Calculated properties

MoAl5 (space group P6_322), titanium atom occupying a molybdenum lattice site, 1 in every 6 substituted
functional: DFT-HSE06
DOS near E_F (about ±0.4 eV): 0.185 states/eV per atom

Au4AgCu2 (space group Pbam), neutral gold-on-silver antisite, cell size N_atoms = 28
functional: HSE03
DOS near E_F (about ±0.4 eV): 0.265 states/eV per atom

Y2Ga2Se (space group R-3m), iodine atom occupying a selenium lattice site, 1 in every 7 substituted
functional: DFT-HSE06
ΔE_sub: 2.1 eV

PdAg8 (110) (space group I4/mmm), t_film = 12.1 Å
functional: DFT-PBEsol
surface energy per unit area: 1.1 J m⁻²

Ba2N (10-11) (space group R-3m), t_film = 16.8 Å
functional: DFT-PBEsol
work function Φ: 2.1 eV

CoNiAu2Sn8 (space group I4/mmm)
functional: vdW-DF3-opt1
average volume per atom: 22 A^3/atom

V2Se (space group P4/nmm), 2D sheet, layer count 1
functional: PBEsol+DMFT
calculated bandgap: 0.0 eV

Ti4SnSiN2 (space group P-6m2), neutral Si-on-Sn antisite, 32-atom cell
functional: DFT-PBEsol
DOS near E_F (about ±0.4 eV): 0.551 states/eV per atom

Ir3Co (100) (space group Imm2), t_film = 6.7 Å
functional: vdW-DF-C09
calculated bandgap: 0.0 eV

2H-YCuO2 (space group P63/mmc), Ru substituting for Y, 1 in 8
functional: DFT-r2SCAN
lattice parameter a: 3.484 Å
c-axis length: 11.32 Å
mean distance between the dopant and its 6 nearest neighbours: 2.143 Å
relative variation of the volume per atom: -2.827 %

Y2Ni4Ge3Si (space group P-4m2)
functional: r2SCAN-L
DOS near E_F (about ±0.4 eV): 0.542 states/eV per atom

Fe2Pt4Ni3 (100) (space group C2/m), t_film = 7.8 Å
functional: DFT-PBEsol
net magnetic moment μ: 1.1 μB per atom